Computed values

C3H6Cl6Si3 [P-1] was studied in rev-vdW-DF2, where its hole mass (harmonic mean over directions) equals 2.825 m_e.
K3SbO4 [P-43n] ((001) biaxial strain, ε = -3%) was studied in SCAN (remark: doubtful), where its hole mass (harmonic mean over directions) equals 5.095 m_e.
Within DFT-r2SCAN, zinc-blende CdSe [F-43m] ((110) biaxial strain, ε = +2.4%) is found to have a hole mass (harmonic mean over directions) of 0.227 m_e, an energy relative to the unstrained cell of 7.506 meV/atom and a mean in-plane stress, positive in tension of 1.868 GPa. As measured, unstrained CdSe (P63mc) has a hole mass of 0.6 m_e (density-of-states).
Cs2MgBr2Cl2 [I4/mmm] was studied in r2SCAN+SOC (remark: doubtful), where its hole mass (harmonic mean over directions) equals 2.384 m_e.
Within rVV10, MgZn2Cl6 [C2/m] (remark: doubtful) is found to have a hole mass (harmonic mean over directions) of 1.506 m_e.
BaGe2O5 [C2/m] was studied in DFT-PBEsol, where its hole mass (harmonic mean over directions) equals 4.165 m_e.
CsNaTeSe [P3m1] was studied in PBEsol+D3(BJ), where its hole mass (harmonic mean over directions) equals 1.524 m_e.
PbZrO3 [R-3c] was studied in revTPSS, where its hole mass (harmonic mean over directions) equals 0.684 m_e and its median energy of the optical transitions equals 5.961 eV.
Within vdW-DF-cx, InAlSe3 [Cmc2_1] (remark: doubtful) is found to have a hole mass (harmonic mean over directions) of 0.757 m_e.
ScInN2 [R-3m] was studied in DFT-r2SCAN, where its hole mass (harmonic mean over directions) equals 0.422 m_e.
SrTi3O7 [P21/m] was studied in DFT-r2SCAN, where its hole mass (harmonic mean over directions) equals 2.305 m_e.
PbBeSTe [I-4m2] was studied in DFT-r2SCAN, where its hole mass (harmonic mean over directions) equals 0.499 m_e.
Within DFT-PBEsol, InAlSe2 [I-42d] is found to have a hole mass (harmonic mean over directions) of 0.430 m_e.
Within EV93, Cs3TlF4 [R3m] is found to have a hole mass (harmonic mean over directions) of 1.318 m_e.
Within TASK, SrPbBi4O8 [Cm] (remark: doubtful) is found to have a hole mass (harmonic mean over directions) of 3.740 m_e.
C8H7BrO2 [P-1] (at 8 GPa) was studied in GAM (remark: doubtful), where its hole mass (harmonic mean over directions) equals 1.987 m_e.